First-principles data

Crystal  Space group  Theory  Average volume per atom [Å³ per atom]
AgIn2NiSb2  F222  BEEF-vdW  22.6